r2SCAN predicts that AlInCu2O4 (P2/m) has a cell parameter a of 5.405 angstrom, a unit-cell parameter b of 3.059 angstrom and a c-axis lattice parameter of 5.989 angstrom.
r2SCAN gives In2AuLa3Mg3 (P-62m) a cell parameter a of 7.803 angstrom, a c-axis lattice parameter of 4.727 angstrom, a mass density of 6.104 g/cc, an avg. NN distance r_NN of 3.061 angstrom and a shortest interatomic distance of 2.974 angstrom.
r2SCAN predicts that a Pd_Cu center (site 1 of 4) in Cu4Ag3Pt (Pmm2) (6.25% Pd) has a cell parameter a of 3.917 angstrom, a unit-cell parameter b of 3.946 angstrom, a c-axis lattice parameter of 7.410 angstrom, an average distance from the dopant site to its 12 nearest neighbors of 2.716 angstrom and a lattice volume change on a per-atom basis of 0.887 %.
r2SCAN gives an Al_Zn center in cubic Zn3N2 (1 in 24) a cell parameter a of 9.724 angstrom, an average distance from the dopant site to its 4 nearest neighbors of 1.922 angstrom and a lattice volume change on a per-atom basis of 0.259 %.